First-principles data

Within DFT (PBEsol), RbCuMnS2 in I-4m2 is found to have a CBM effective mass of 0.86 m_0.